DFT results

crystal & space group & system & theory & remark & calculated bandgap [eV] \\
\hline
tetragonal Al2 As2 In1 P1 & I-4m2 & - & TM & - & 1.4 \\
B2 AuMg & Pm-3m & +2.25% biaxial strain in the (001) plane, other dimensions held & HSE12+SOC & - & 0.0 \\
Hg5ZnSe2Te4 & P3m1 & - & DFT-PBEsol & - & 0.0 \\
Hf4CN2 & I-4m2 & - & hybrid DFT (HSE06) & - & 0.0 \\
rhombohedral Bi2 La1 Y1 & R-3m & -1% (10-10) biaxial strain & hybrid DFT (HSE06) & - & 0.0 \\
orthorhombic B2 Mo1 Ta1 & Amm2 & - & PBEsol+DMFT & - & 0.0 \\
BaGd2O3 & P-3m1 & - & hybrid DFT (HSE06) & not the ground state & 0.0 \\
Ga2AlSb3 & P3m1 & - & hybrid DFT (HSE06) & - & 1.0 \\